Simulation summary

With MACE-MPA-0 (machine-learned potential), we obtain for rock-salt ZrC (Fm-3m) (+1.5% uniaxial strain along [110]) a strain energy of 4.074 meV/atom and a stress along the uniaxial loading direction (positive for tension) of 6.431 GPa.
With LDA, we obtain for LiAlSi (F-43m) (+2% biaxial strain in the (110) plane) a strain energy of 6.676 meV/atom and a mean in-plane normal stress in the tension-positive convention of 3.079 GPa.
With PBEsol, we obtain for B1 barium monoselenide (uniaxial [111] strain of -2%) a strain energy of 1.860 meV/atom and a stress along the uniaxial loading direction (positive for tension) of -0.787 GPa.
Calculations on c-boron monoarsenide (uniaxial [001] strain of +2.4%) with r2SCAN yield a strain energy of 6.284 meV/atom and a stress along the uniaxial loading direction (positive for tension) of 6.384 GPa.
Calculations on rocksalt scandium monoarsenide (Fm-3m) (-2.4% biaxial strain parallel to (001)) with MACE-MPA-0 (machine-learned potential) yield a strain energy of 17.02 meV/atom and a mean in-plane normal stress in the tension-positive convention of -5.902 GPa.
Calculations on SnSi3 (P-4m2) (-2.4% uniaxial strain along [100], other dimensions held) with PW91 yield a strain energy of 6.317 meV/atom and a stress along the uniaxial loading direction (positive for tension) of -3.592 GPa.
Calculations on Mg2Si (dimagnesium silicide) (Fm-3m) (uniaxial [111] strain of +1.2%) with PET-OMat-S (machine-learned potential) yield a strain energy of 1.027 meV/atom and a stress along the uniaxial loading direction (positive for tension) of 1.261 GPa.
Calculations on wurtzite Si0.5Ge0.5 (+3.6% biaxial strain parallel to (0001)) with rSCAN yield a strain energy of 34.77 meV/atom and a mean in-plane normal stress in the tension-positive convention of 6.716 GPa.
Calculations on ordered Ga0.5Al0.5Sb (P-4m2) (+0.75% biaxial strain parallel to (001)) with PBEsol yield a strain energy of 0.778 meV/atom and a mean in-plane normal stress in the tension-positive convention of 0.603 GPa.
With CHGNet 0.3.0 (machine-learned potential), we obtain for B2 LuAu ((001) in-plane biaxial strain of +3%, no out-of-plane cell relaxation) a strain energy of 22.57 meV/atom and a mean in-plane normal stress in the tension-positive convention of 4.985 GPa.
Calculations on B2AsSb (P-4m2) ((100) in-plane biaxial strain of +3%, no out-of-plane cell relaxation) with PET-OMat-S (machine-learned potential) yield a strain energy of 23.86 meV/atom and a mean in-plane normal stress in the tension-positive convention of 7.438 GPa.
Calculations on zinc-blende InP (F-43m) (+1.5% biaxial strain in the (001) plane) with Vashishta (force field) yield a strain energy of 3.276 meV/atom and a mean in-plane normal stress in the tension-positive convention of 1.365 GPa.
With PBE, we obtain for c-boron nitride (uniaxial [001] strain of +1.2%) a strain energy of 1.792 meV/atom and a stress along the uniaxial loading direction (positive for tension) of 8.644 GPa.
Calculations on B2NP (P-4m2) (uniaxial [001] strain of -0.5%) with GFN1-xTB (tight binding) yield a strain energy of 0.270 meV/atom and a stress along the uniaxial loading direction (positive for tension) of -1.952 GPa.
With AM05, we obtain for zincblende zinc(II) sulfide (F-43m) (uniaxial [111] strain of +1%) a strain energy of 0.644 meV/atom and a stress along the uniaxial loading direction (positive for tension) of 1.010 GPa.
With PBE, we obtain for fluorite-type PtGa2 (Fm-3m) (-2% biaxial strain in the (110) plane) (remark: doubtful) a strain energy of 5.698 meV/atom.
Calculations on zincblende cadmium(II) sulfide (F-43m) (+2.4% biaxial strain parallel to (001)) with Stillinger-Weber (force field) yield a strain energy of 10.14 meV/atom and a mean in-plane normal stress in the tension-positive convention of 2.639 GPa.
With CHGNet 0.3.0 (machine-learned potential), we obtain for rock-salt ScN (Fm-3m) (-2.4% biaxial strain in the (001) plane) a strain energy of 10.62 meV/atom and a mean in-plane normal stress in the tension-positive convention of -6.554 GPa.
With revPBE+D3(BJ), we obtain for wurtzite InN (P63mc) (+3% biaxial strain in the (0001) plane) a strain energy of 19.29 meV/atom and a mean in-plane normal stress in the tension-positive convention of 6.419 GPa.
Calculations on bct indium metal (uniaxial [100] strain of +3%) with AM05 (remark: doubtful) yield a strain energy of -0.722 meV/atom.
With PBEsol, we obtain for cristobalite-type boron orthophosphate ((001) in-plane biaxial strain of +1.5%, no out-of-plane cell relaxation) a strain energy of 1.338 meV/atom and a mean in-plane normal stress in the tension-positive convention of 1.536 GPa.
Calculations on hcp Re (P63/mmc) (-2.4% biaxial strain in the (0001) plane) with PET-OMAD-S (machine-learned potential) yield a strain energy of 28.91 meV/atom and a mean in-plane normal stress in the tension-positive convention of -15.58 GPa.
Calculations on antifluorite disodium selenide (-0.5% biaxial strain parallel to (111)) with RPBE yield a strain energy of 0.172 meV/atom and a mean in-plane normal stress in the tension-positive convention of -0.213 GPa.
Calculations on InBN2 (P-4m2) (-2% biaxial strain parallel to (001)) with PBE+D3 yield a strain energy of 9.861 meV/atom and a mean in-plane normal stress in the tension-positive convention of -7.839 GPa.
Calculations on NaNO2 (sodium nitrite) (Imm2) (+0.5% biaxial strain parallel to (010)) with MACE-MPA-0 (machine-learned potential) yield a strain energy of 0.092 meV/atom and a mean in-plane normal stress in the tension-positive convention of 0.205 GPa.
Calculations on hexagonal diamond elemental silicon (P6_3/mmc) (strained +1.5% in shear between [1-100] and [11-20]) with modified Tersoff (force field) yield a strain energy of 0.919 meV/atom and a σ_shear of 0.978 GPa.
With PBEsol, we obtain for CsCl-type AuZn (+1.6% biaxial strain parallel to (001)) (remark: doubtful) a strain energy of -0.152 meV/atom.
With PBE+D3(BJ), we obtain for B2NAs (P-4m2) (-1% biaxial strain parallel to (100)) a strain energy of 3.246 meV/atom and a mean in-plane normal stress in the tension-positive convention of -5.416 GPa.
Calculations on cubic SrF2 (Fm-3m) (-3.6% biaxial strain in the (001) plane) with PBE yield a strain energy of 18.47 meV/atom and a mean in-plane normal stress in the tension-positive convention of -5.005 GPa.
Calculations on ordered Ge0.75Si0.25 (P3m1) (-1.5% biaxial strain parallel to (0001)) with Tersoff (force field) yield a strain energy of 6.100 meV/atom and a mean in-plane normal stress in the tension-positive convention of -3.035 GPa.
Calculations on HfSiC2 (P-4m2) ((001) in-plane biaxial strain of +2%, no out-of-plane cell relaxation) with r2SCAN yield a strain energy of 12.31 meV/atom and a mean in-plane normal stress in the tension-positive convention of 7.314 GPa.
Calculations on tetragonal strontium dicarbide (I4/mmm) (uniaxial [110] strain of -2%) with PBE yield a strain energy of 2.368 meV/atom and a stress along the uniaxial loading direction (positive for tension) of -1.899 GPa.